Computed values

- interstitial O in amorphous In-Ga-Zn oxide (In:Ga:Zn = 1:4:1), charge -2, as an oxide ion, with O bonded to Ga at 1.87 Å, Ga at 1.87 Å, Ga at 2.06 Å: DFT-r2SCAN (remark: a learned potential made the glass) highest harmonic wavenumber of the defect's atoms, with the host held 630 cm-1, Bader charge of that O -1.34 e
- InGaZnO4 (amorphous), In atom (bonded to 5 O; 3.19 Å from the defect) at an O vacancy holding one H (charge +1; as H on metal; the missing O was bonded to 1 In, 1 Ga and 1 Zn; nearest metals Zn at 2.0 Å, Ga at 2.0 Å, In at 2.5 Å, Ga at 2.7 Å and Ga at 3.1 Å): DFT-r2SCAN (remark: such values missed their lab check, which had only other elements; a learned potential made the glass) quadrupole coupling C_Q of ¹¹⁵In -217 MHz, field-gradient asymmetry η 0.74
- SiMe3(OMe) adsorbed on amorphous SiO2 with 4.1 OH per nm², 0.69 intact molecules per nm²: r²SCAN+rVV10 (remark: one small patch, and a learned potential made the glass; the surface is metastable, as it has a lower form) deformation energy of the surface 0.10 eV, deformation energy of the adsorbate 0.06 eV, interaction energy of the deformed adsorbate and surface -1.20 eV, nonlocal dispersion term of the adsorption energy -0.45 eV
- surface reaction SiH3N(C(CH3)(NCH3))(CH3)(ads) → Me-amd(ads) + SiH3(ads) on NiSi(111) (Ni/Si termination), Me-amd: N,N'-dimethylacetamidinate: rev-vdW-DF2 (remark: not checked against measurements) reaction energy (each species adsorbed separately) -0.40 eV
- a free-standing (001) film of 6 cation layers cut from tetragonal (P42/nmc) Hf0.5Zr0.5O2, indexed on a 3.6 × 3.6 × 5.2 Å cell, Hf and Zr in alternate planes, with 2 × (O added as a peroxide) on each face per 26 Å² cell: r²SCAN+rVV10 (remark: not checked against measurements) spacing between cation layers 1 and 2 (counted from the surface, mean of both faces) 2.609 Å, spacing between cation layers 2 and 3 (counted from the surface, mean of both faces) 2.598 Å, spacing between cation layers 3 and 4 (counted from the surface, mean of both faces) 2.598 Å
- the reaction IrCl(CO)* → IrCl* + CO* on Al/Ir-terminated IrAl(110): rev-vdW-DF2 Ir-C distance in the transition state (breaking bond) 2.47 Å, magnitude of the transition state's imaginary frequency (rigid slab) 237 cm-1, net Bader charge on the adsorbate in the transition state -1.51 e, zero-point correction to the forward barrier -0.04 eV
- cubic boron phosphide (BP) (space group F-43m, cubic), shifted antiphase boundary (APB) on the (110) plane: DFT-r2SCAN expansion normal to the fault 0.268 Å
- the gas-phase abstraction VCl4 + H → VCl3 + HCl: PW6B95-D3(BJ)//ωB97X-D3(BJ) (remark: the same calculation in ωB97M-V missed its lab check on transition metals' reaction enthalpies) reaction enthalpy at 298 K -144.1 kJ/mol